Calculated properties

silver iron gallium telluride (AgFe2GaTe4) (space group I-42m); DFT-HSE06; calculated band gap Eg 1.93 eV
copper telluride (Cu2Te) (space group Fm-3m); DFT-HSE06; calculated band gap Eg 0.89 eV [measured: Cu2Te (phase not stated): optical gap = 1.08 eV]
silver scandium selenide (AgScSe2) (space group P212121); DFT-HSE06; calculated band gap Eg 1.67 eV
Al4 Cd1 P4 Se1 (space group R3m); DFT-r2SCAN; calculated band gap Eg 1.87 eV
Mo1 Nd2 O14 Te4 (space group P-1); DFT-HSE06 (remark: 4f levels left out); calculated band gap Eg 4.30 eV
La2Pd2O5 (space group P42/m); r2SCAN+rVV10; calculated band gap Eg 1.48 eV
calcium carbide (Ca2C3) (space group C2/m); r2SCAN+rVV10; calculated band gap Eg 1.29 eV
Nb1 O5 Sb1 (space group C2/c); DFT-HSE06; calculated band gap Eg 3.83 eV